tetragonal Cd$_2$Mg$_3$Te$_6$Zn [P$\bar{4}$m2, No. 115] | GLLB-SC | hole conductivity effective mass (directional harmonic mean): 0.355 m_0
monoclinic ordered Cs$_2$Cd$_{0.5}$Zn$_{0.5}$Ge [C2/m, No. 12], biaxial ε$_∥$ = -1.5%, (001) plane | r²SCAN | average volume per atom: 39.7 Å^3/atom
2H-CuGaO2 [P63/mmc], -1% uniaxial strain along [0001] | PBEsol (remark: doubtful) | hole conductivity effective mass (directional harmonic mean): 3.198 m_0
FePd2Ni [P2/m] | PET-OMat-S (machine-learned potential) | average volume per atom: 13.0 Å^3/atom
monoclinic AsC$_2$SeY$_4$ [P2/m, No. 10] | LDA | electronic DOS in a window of about ±0.2 eV centered on the Fermi energy: 0.417 states/eV per atom
orthorhombic ClH$_3$Pb [Cmc2$_1$, No. 36] | r2SCAN+D3(BJ) | average volume per atom: 18.0 Å^3/atom
tetragonal AuCl$_4$Ga [I$\bar{4}$, No. 82] | PBEsol+U | electron band mass: 0.44 m_0
tetragonal ordered HgS$_{0.25}$Se$_{0.5}$Te$_{0.25}$ [P$\bar{4}$m2, No. 115] | Stillinger-Weber (force field) | stiffness matrix element C44: 22.19 GPa | ν$_{VRH}$: 0.347 | polycrystalline longitudinal elastic wave velocity v$_l$: 3.029 km s⁻¹ | aggregate shear-wave velocity V$_S$: 1.466 km s⁻¹ | Debye temperature derived from elastic moduli: 160.4 K